Simulation summary

[r2SCAN+rVV10] CH3F adsorbed on Cl-terminated Si(100)-(2×1) with one Cl per dimer atom, undissociated, 0.85 molecules/nm²: closest nonbonded contact between adsorbate F and surface Cl = 3.19 angstrom, largest C-F bond length change upon adsorption = 0.005 angstrom, largest C-H bond length change upon adsorption = 0.001 angstrom